Simulation summary

When monoclinic Ta2VN5 (tantalum vanadium nitride) [C2/m, monoclinic] is calculated with r2SCAN, the cell volume per atom is 12 Å3/atom.